Computed values

When nickel beryllium phosphide (Ni4Be3P) (Im-3m) is calculated with r2SCAN, the density is 6.62 g/cm³, the energy above competing phases is 41 meV/atom, the cohesive energy is 4.60 eV/atom and the states at Fermi level is 0.46 per eV per atom.
When CoF3 (C2) is calculated with r2SCAN+U, the density is 3.56 g/cm³ and the energy above competing phases is 41 meV/atom. In the lab, CoF3 (hexagonal, R-3c) shows a density of 3.88 g/cm³.
We ran r2SCAN on rubidium potassium indium fluoride (Rb2KInF6) (R3) and found that its density is 3.65 g/cm³, its energy above competing phases is 34 meV/atom and its cohesive energy is 3.95 eV/atom.
When hafnium oxide (HfO2) (P42/nmc) is calculated with r2SCAN, the density is 10.58 g/cm³, the energy above competing phases is 49 meV/atom and the cohesive energy is 7.80 eV/atom. In the lab, HfO2 (monoclinic, P21/c) shows a cohesive energy of 7.6959 eV per atom (0 K). In the lab, HfO2 (tetragonal, P42/nmc) shows a density of 10.01 g/cm³ (high-temperature phase).
We ran r2SCAN+rVV10 on lithium aluminum telluride (LiAlTe2) (P-4m2) and found that its density is 4.10 g/cm³ and its cohesive energy is 3.40 eV/atom.
We ran r2SCAN on scandium cobalt carbide (ScCo3C) (Pm-3m) and found that its density is 6.90 g/cm³, its energy above competing phases is 84 meV/atom, its cohesive energy is 5.34 eV/atom and its states at Fermi level is 0.45 per eV per atom.
When PdSn4 (Ccce) is calculated with PBE, the density is 7.75 g/cm³, the energy above competing phases is -3 meV/atom, the cohesive energy is 3.51 eV/atom and the states at Fermi level is 0.37 per eV per atom.
We ran r2SCAN+rVV10 on SrBiO2Cl (I41/amd) and found that its density is 6.19 g/cm³, its energy above competing phases is -54 meV/atom and its cohesive energy is 4.60 eV/atom.
When potassium iron sulfide (K8Fe3S8) (C2) is calculated with r2SCAN, the density is 2.33 g/cm³, the energy above competing phases is 16 meV/atom and the cohesive energy is 3.51 eV/atom.
When rubidium silver rhodium chloride (Rb2AgRhCl6) (Fm-3m) is calculated with r2SCAN+rVV10, the density is 3.99 g/cm³, the energy above competing phases is -7 meV/atom and the cohesive energy is 3.33 eV/atom.
When lithium niobium oxide (LiNbO3) (Ama2) is calculated with r2SCAN, the density is 1.97 g/cm³ and the cohesive energy is 5.92 eV/atom. Experiment gives LiNbO3 (R3c) a density of 4.64 g/cm³ (298 K).
We ran r2SCAN on Ba5PdSn4 (P-1) and found that its density is 5.45 g/cm³, its energy above competing phases is 51 meV/atom, its cohesive energy is 3.50 eV/atom and its states at Fermi level is 0.29 per eV per atom.
When lithium chromium technetium oxide (Li3Cr2TcO6) (C2/m) is calculated with r2SCAN+rVV10, the density is 5.00 g/cm³ and the cohesive energy is 5.19 eV/atom.
When SrP2O3N2 (Cm) is calculated with PBE, the density is 3.42 g/cm³, the energy above competing phases is 54 meV/atom and the cohesive energy is 5.33 eV/atom.
We ran PBE on Pt5Sn intermetallic (Cmmm) and found that its density is 18.51 g/cm³, its energy above competing phases is 39 meV/atom, its cohesive energy is 5.35 eV/atom and its states at Fermi level is 1.25 per eV per atom.
When double perovskite Ca2CoWO6 is calculated with r2SCAN+U, the density is 5.97 g/cm³ and the energy above competing phases is -11 meV/atom.
We ran PBE+U on cesium vanadium iodide (CsVI3) (P63/mmc) and found that its density is 4.43 g/cm³.
When Ta4NbSi2B (Cc) is calculated with PBE, the density is 12.14 g/cm³, the energy above competing phases is 5 meV/atom, the cohesive energy is 7.52 eV/atom and the states at Fermi level is 0.19 per eV per atom.
We ran r2SCAN+rVV10 on Cs2KScCl6 (R3) and found that its density is 2.74 g/cm³, its energy above competing phases is 62 meV/atom and its cohesive energy is 3.88 eV/atom.
When yttrium nickel silicide (Y6NiSi2) (P-62m) is calculated with r2SCAN, the density is 4.80 g/cm³, the energy above competing phases is 73 meV/atom, the cohesive energy is 4.78 eV/atom and the states at Fermi level is 0.82 per eV per atom.
When Rh2CoIn intermetallic (Fm-3m) is calculated with r2SCAN, the density is 10.75 g/cm³, the energy above competing phases is 98 meV/atom and the cohesive energy is 4.67 eV/atom.
When CsMgFeTe3 (Cmcm) is calculated with r2SCAN, the density is 4.71 g/cm³, the energy above competing phases is 58 meV/atom and the cohesive energy is 3.07 eV/atom.
When copper niobium sulfide (Cu3Nb4S8) (P2/m) is calculated with r2SCAN+rVV10, the density is 5.64 g/cm³, the energy above competing phases is 33 meV/atom, the cohesive energy is 5.28 eV/atom and the states at Fermi level is 0.24 per eV per atom.
We ran r2SCAN on CrF4 (I41md) and found that its density is 3.56 g/cm³, its energy above competing phases is -3 meV/atom and its cohesive energy is 4.09 eV/atom. In experiments on CrF4 (amorphous), the density is 2.89 g/cm³.